At the r²SCAN level, Sc2InGaO6 in P-6m2 shows a volume of 12.0 Å³ per atom.
According to GGA-PBE, Na6O2ClBr in P4/mmm has a theoretical smallest direct gap of 1.946 eV.